First-principles data

Q: What does LDA give for Mn₂TiTe₆ in P3̄m1?
A: The total magnetic moment per atom is 0.6 Bohr magnetons per atom.

Task: estimate the r2SCAN+rVV10 result for La3Fe2O7 in I4/mmm.
Answer: volume per atom 13 Å^3/atom